First-principles data

1. wurtzite AlN co-doped with Ca (8.33% of cation sites) and Zr (8.33% of cation sites), (0001) film at -2% biaxial strain, one quasi-random Al40Ca4Zr4N48 cell: LDA (remark: not checked against measurements) open-circuit longitudinal sound velocity along the c axis 9.70 km/s
2. w-ZnO:Mg with Mg at 16.7% of cation sites, (0001) film at +2% biaxial strain, one quasi-random Zn40Mg8O48 cell: PBEsol (remark: not checked against measurements) open-circuit longitudinal sound velocity along the c axis 6.10 km/s
3. wurtzite AlN with Zn on 8.33% of the cation sites and Si on 8.33% of the cation sites, (0001) film at 0% biaxial strain, one quasi-random Al40Zn4Si4N48 cell: PBEsol (remark: not checked against measurements) open-circuit longitudinal sound velocity along the c axis 10.34 km/s
4. w-Al0.67Sc0.33N:B with B at 16.7% of cation sites, (0001) film at +2% biaxial strain, one quasi-random Al24Sc16B8N48 cell: r2SCAN (remark: not checked against measurements) open-circuit longitudinal sound velocity along the c axis 8.19 km/s
5. w-Al0.75Sc0.25N:La with La at 8.33% of cation sites, stress-free, one quasi-random Al32Sc12La4N48 cell: r2SCAN open-circuit longitudinal sound velocity along the c axis 8.45 km/s
6. AlN in the wurtzite structure with 25% Mg and 25% Hf cation substitution and with doped and dopant-free cation planes alternating along c, stress-free, Al24Mg12Hf12N48 cell: LDA open-circuit longitudinal sound velocity along the c axis 6.48 km/s
7. wurtzite GaN co-doped with Mg (25% of cation sites) and W (8.33% of cation sites), stress-free, one quasi-random Ga32Mg12W4N48 cell: LDA (remark: not checked against measurements; the gap is narrow, which makes responses unsure) open-circuit longitudinal sound velocity along the c axis 6.99 km/s
8. wurtzite AlN co-doped with Ca (16.7% of cation sites) and Zr (16.7% of cation sites), (0001) film at -1% biaxial strain, one quasi-random Al32Ca8Zr8N48 cell: LDA (remark: not checked against measurements) open-circuit longitudinal sound velocity along the c axis 8.21 km/s